DFT results

Compound & System & Method & Remark & Result \\
\hline
(101)-oriented α-cristobalite SiO$_{2}$ with single ≡Si–OH groups at a surface concentration of 4.9 nm⁻² & RuO4 adsorbed, in-plane cell area 1.63 nm² & transition-state theory on rev-vdW-DF2//r2SCAN+rVV10 & not checked against measurements & log10(k$_{des}$/s⁻¹) for molecular desorption at 150 °C 12.5 \\
a-Si$_{3}$N$_{4}$ with 4.3 NH$_{2}$/nm² and 4.3 NH/nm² & MoO2Cl2 adsorbed on a full inhibitor layer of benzotriazole (bound by benzotriazole + NH2* → C6H4N3* + NH3; 3.4 per nm²), in-plane cell area 1.16 nm² & transition-state theory on rev-vdW-DF2//r2SCAN+rVV10 & not checked against measurements; one patch of a glass that a learned potential made; the slab has a lower form; with estimated vibrations & log10(k$_{des}$/s⁻¹) for molecular desorption at 250 °C 12.1 \\